DFT results

We ran PBE+D2 on a freestanding sheet of rhombohedral chromium(III) chloride (1 monolayer) and found that its electron affinity is 4.82 eV. When trigonal AuS₂Y (112̄0) [P3m1] (4.4 Å thick) is calculated with DFT (PBE), the electron affinity is 3.28 eV. We ran DFT (PBE) on the (110) surface of SiO2 [C2221] (4.3 Å film) and found that its electron affinity is 2.72 eV. Experiment gives SiO2 (amorphous) an electron affinity of 0.9 eV (300 K, approximate). We ran r2SCAN+D3(BJ)-ATM on rutile germanium dioxide (110) [P4₂/mnm] (6.3 Å thick) and found that its electron affinity is 5.81 eV.